At the r²SCAN with spin–orbit coupling level, Ga4BiAs3 [Amm2] (remark: The undoped crystal's own electrons and holes change the coefficient by 10 μV/K or more up to 10¹⁹ per cm³ at 300 K, up to 10²⁰ at 600 K and up to 10²⁰ at 900 K, and the second set's often at heavier doping and lower temperature too. Those values, of which some even have their sign reversed, hang on the overlap, and on giving electrons and holes the same relaxation time. r2SCAN can close a real gap. HSE06 gives these bands a gap of 0.04 eV) shows a undoped Seebeck coefficient with scattering by density of states (300 K) of -42 μV/K, a undoped Seebeck coefficient with scattering by density of states (600 K) of -35 μV/K and a undoped Seebeck coefficient with scattering by density of states (900 K) of -39 μV/K. At the r²SCAN with spin–orbit coupling level, BiSiTe3 [P-31m] (remark: The undoped crystal's own electrons and holes change the coefficient by 10 μV/K or more up to 10¹⁹ per cm³ at 600 K and up to 10¹⁹ at 900 K, and the second set's often at heavier doping and lower temperature too. Those values, of which some even have their sign reversed, hang on the gap, and on giving electrons and holes the same relaxation time. r2SCAN usually makes a gap too narrow. HSE06 gives these bands a gap of 0.34 eV) shows a undoped Seebeck coefficient with scattering by density of states (300 K) of -352 μV/K, a undoped Seebeck coefficient with scattering by density of states (600 K) of -218 μV/K and a undoped Seebeck coefficient with scattering by density of states (900 K) of -152 μV/K. At the r²SCAN with spin–orbit coupling level, Hg5SeS4 [P3m1] (remark: The undoped crystal's own electrons and holes change the coefficient by 10 μV/K or more up to 10¹⁹ per cm³ at 300 K, up to 10²⁰ at 600 K and up to 10²⁰ at 900 K, and the second set's often at heavier doping and lower temperature too. Those values, of which some even have their sign reversed, hang on the overlap, and on giving electrons and holes the same relaxation time. r2SCAN can close a real gap. HSE06 gives these bands a gap of 0.06 eV) shows a undoped Seebeck coefficient with scattering by density of states (300 K) of -139 μV/K, a undoped Seebeck coefficient with scattering by density of states (600 K) of -113 μV/K and a undoped Seebeck coefficient with scattering by density of states (900 K) of -94 μV/K. At the r²SCAN with spin–orbit coupling level, half-Heusler TiIrSb [F-43m] (remark: The undoped crystal's own electrons and holes change the coefficient by 10 μV/K or more up to 10¹⁹ per cm³ at 900 K, and the second set's often at heavier doping and lower temperature too. Those values hang on the gap, and on giving electrons and holes the same relaxation time. HSE06 gives these bands a gap of 1.59 eV) shows a undoped Seebeck coefficient with scattering by density of states (600 K) of -212 μV/K and a undoped Seebeck coefficient with scattering by density of states (900 K) of -80 μV/K. At the r²SCAN with spin–orbit coupling level, Ba4Bi2O9 [P-1] (remark: The undoped crystal's own electrons and holes change the coefficient by 10 μV/K or more up to 10¹⁸ per cm³ at 900 K, and the second set's often at heavier doping and lower temperature too. Those values hang on the gap, and on giving electrons and holes the same relaxation time. r2SCAN usually makes a gap too narrow. HSE06 gives these bands a gap of 2.25 eV; The holes are so heavy that they may hop rather than move in bands, which the calculation assumes) shows a undoped Seebeck coefficient with scattering by density of states (900 K) of -778 μV/K. According to r²SCAN with spin–orbit coupling, rhombohedral Bi2Se3 [R-3m] (remark: The undoped crystal's own electrons and holes change the coefficient by 10 μV/K or more up to 10¹⁸ per cm³ at 300 K, up to 10¹⁹ at 600 K and up to 10²⁰ at 900 K, and the second set's often at heavier doping and lower temperature too. Those values, of which some even have their sign reversed, hang on the gap, and on giving electrons and holes the same relaxation time. r2SCAN usually makes a gap too narrow. HSE06 gives these bands a gap of 0.09 eV) has a undoped Seebeck coefficient with scattering by density of states (300 K) of -63 μV/K, a undoped Seebeck coefficient with scattering by density of states (600 K) of -65 μV/K and a undoped Seebeck coefficient with scattering by density of states (900 K) of -60 μV/K. At the r²SCAN with spin–orbit coupling level, Sn3Se2S2 [C2/m] (remark: The undoped crystal's own electrons and holes change the coefficient by 10 μV/K or more up to 10¹⁸ per cm³ at 600 K and up to 10¹⁹ at 900 K, and the second set's often at heavier doping and lower temperature too. Those values, of which some even have their sign reversed, hang on the gap, and on giving electrons and holes the same relaxation time. r2SCAN usually makes a gap too narrow. HSE06 gives these bands a gap of 0.94 eV) shows a undoped Seebeck coefficient with scattering by density of states (300 K) of -905 μV/K, a undoped Seebeck coefficient with scattering by density of states (600 K) of -492 μV/K and a undoped Seebeck coefficient with scattering by density of states (900 K) of -350 μV/K. At the r²SCAN with spin–orbit coupling level, Bi2FePdZr2 [I-42d] (remark: The undoped crystal's own electrons and holes change the coefficient by 10 μV/K or more up to 10¹⁸ per cm³ at 600 K and up to 10¹⁹ at 900 K, and the second set's often at heavier doping and lower temperature too. Those values, of which some even have their sign reversed, hang on the gap, and on giving electrons and holes the same relaxation time. HSE06 gives these bands a gap of 1.00 eV) shows a undoped Seebeck coefficient with scattering by density of states (600 K) of -512 μV/K and a undoped Seebeck coefficient with scattering by density of states (900 K) of -340 μV/K. According to HSE06 with spin–orbit coupling, AlBiNi2Zr2 [I-42d] has a undoped Seebeck coefficient with scattering by density of states (600 K) of -567 μV/K and a undoped Seebeck coefficient with scattering by density of states (900 K) of -401 μV/K. At the r²SCAN with spin–orbit coupling level, CaIn4Ir [Pmma] (remark: The undoped crystal's own electrons and holes change the coefficient by 10 μV/K or more up to 10²¹ per cm³ at 300 K, up to 10²¹ at 600 K and up to 10²¹ at 900 K, and the second set's often at heavier doping and lower temperature too. Those values, of which some even have their sign reversed, hang on the overlap, and on giving electrons and holes the same relaxation time. HSE06 gives these bands no gap) shows a undoped Seebeck coefficient with scattering by density of states (300 K) of -8 μV/K, a undoped Seebeck coefficient with scattering by density of states (600 K) of -17 μV/K and a undoped Seebeck coefficient with scattering by density of states (900 K) of -23 μV/K. At the r²SCAN with spin–orbit coupling level, Bi3S6Sc [P21/m] (remark: The undoped crystal's own electrons and holes change the coefficient by 10 μV/K or more up to 10¹⁹ per cm³ at 900 K, and the second set's often at heavier doping and lower temperature too. Those values hang on the gap, and on giving electrons and holes the same relaxation time. r2SCAN usually makes a gap too narrow. HSE06 gives these bands a gap of 1.07 eV) shows a undoped Seebeck coefficient with scattering by density of states (600 K) of -296 μV/K and a undoped Seebeck coefficient with scattering by density of states (900 K) of -200 μV/K. At the r²SCAN with spin–orbit coupling level, Cd2GeP4 [Pnma] (remark: The undoped crystal's own electrons and holes change the coefficient by 10 μV/K or more up to 10¹⁸ per cm³ at 900 K, and the second set's often at heavier doping and lower temperature too. Those values hang on the gap, and on giving electrons and holes the same relaxation time. r2SCAN usually makes a gap too narrow. HSE06 gives these bands a gap of 1.26 eV) shows a undoped Seebeck coefficient with scattering by density of states (600 K) of -105 μV/K and a undoped Seebeck coefficient with scattering by density of states (900 K) of -42 μV/K. According to r²SCAN with spin–orbit coupling, CuK2Se4V [Fddd] (remark: The undoped crystal's own electrons and holes change the coefficient by 10 μV/K or more up to 10¹⁸ per cm³ at 900 K, and the second set's often at heavier doping and lower temperature too. Those values hang on the gap, and on giving electrons and holes the same relaxation time. r2SCAN usually makes a gap too narrow. HSE06 gives these bands a gap of 1.89 eV) has a undoped Seebeck coefficient with scattering by density of states (600 K) of 436 μV/K and a undoped Seebeck coefficient with scattering by density of states (900 K) of 350 μV/K. According to r²SCAN with spin–orbit coupling, PrAgPb [P63mc] (remark: The undoped crystal's own electrons and holes change the coefficient by 10 μV/K or more up to 10²⁰ per cm³ at 300 K, up to 10²⁰ at 600 K and up to 10²⁰ at 900 K, and the second set's often at heavier doping and lower temperature too. Those values, of which some even have their sign reversed, hang on the overlap, and on giving electrons and holes the same relaxation time. r2SCAN can close a real gap. In the DFT code and without spin-orbit coupling, HSE06 gives these bands no gap) has a undoped Seebeck coefficient with scattering by density of states (300 K) of 45 μV/K, a undoped Seebeck coefficient with scattering by density of states (600 K) of 58 μV/K and a undoped Seebeck coefficient with scattering by density of states (900 K) of 42 μV/K. At the r²SCAN with spin–orbit coupling level, Ag2BiScSe4 [P2/m] (remark: The undoped crystal's own electrons and holes change the coefficient by 10 μV/K or more up to 10¹⁸ per cm³ at 600 K and up to 10¹⁹ at 900 K, and the second set's often at heavier doping and lower temperature too. Those values hang on the gap, and on giving electrons and holes the same relaxation time. r2SCAN usually makes a gap too narrow. HSE06 gives these bands a gap of 0.70 eV) shows a undoped Seebeck coefficient with scattering by density of states (300 K) of 227 μV/K, a undoped Seebeck coefficient with scattering by density of states (600 K) of 268 μV/K and a undoped Seebeck coefficient with scattering by density of states (900 K) of 208 μV/K. According to HSE06 with spin–orbit coupling, BiInTe2 [R3m] has a undoped Seebeck coefficient with scattering by density of states (300 K) of 35 μV/K, a undoped Seebeck coefficient with scattering by density of states (600 K) of 28 μV/K and a undoped Seebeck coefficient with scattering by density of states (900 K) of 23 μV/K. At the r²SCAN with spin–orbit coupling level, In2Se3TeZn [P1] shows a undoped Seebeck coefficient with scattering by density of states (600 K) of -962 μV/K and a undoped Seebeck coefficient with scattering by density of states (900 K) of -656 μV/K. At the r²SCAN with spin–orbit coupling level, BeCu2S4Si [I-42m] shows a undoped Seebeck coefficient with scattering by density of states (900 K) of -480 μV/K. At the HSE06 with spin–orbit coupling level, MgN2Zr [I41/amd] shows a undoped Seebeck coefficient with scattering by density of states (900 K) of -842 μV/K. According to HSE06 with spin–orbit coupling, rhombohedral arsenic telluride has a undoped Seebeck coefficient with scattering by density of states (300 K) of -435 μV/K, a undoped Seebeck coefficient with scattering by density of states (600 K) of -209 μV/K and a undoped Seebeck coefficient with scattering by density of states (900 K) of -139 μV/K. At the HSE06 with spin–orbit coupling level, InSbSe2 [R-3m] shows a undoped Seebeck coefficient with scattering by density of states (300 K) of 28 μV/K, a undoped Seebeck coefficient with scattering by density of states (600 K) of 19 μV/K and a undoped Seebeck coefficient with scattering by density of states (900 K) of 15 μV/K. According to r²SCAN with spin–orbit coupling, silver gallium telluride [P-4m2] (remark: The undoped crystal's own electrons and holes change the coefficient by 10 μV/K or more up to 10¹⁹ per cm³ at 300 K, up to 10¹⁹ at 600 K and up to 10²⁰ at 900 K, and the second set's often at heavier doping and lower temperature too. Those values, of which some even have their sign reversed, hang on the gap, and on giving electrons and holes the same relaxation time. r2SCAN usually makes a gap too narrow. HSE06 gives these bands a gap of 0.31 eV) has a undoped Seebeck coefficient with scattering by density of states (300 K) of -75 μV/K, a undoped Seebeck coefficient with scattering by density of states (600 K) of -53 μV/K and a undoped Seebeck coefficient with scattering by density of states (900 K) of -59 μV/K. At the HSE06 with spin–orbit coupling level, Cl12CoSc7 [R-3] (remark: The electrons are so heavy that they may hop rather than move in bands, which the calculation assumes) shows a undoped Seebeck coefficient with scattering by density of states (600 K) of 540 μV/K and a undoped Seebeck coefficient with scattering by density of states (900 K) of 387 μV/K. At the HSE06 with spin–orbit coupling level, zinc telluride [P6422] shows a undoped Seebeck coefficient with scattering by density of states (900 K) of -505 μV/K.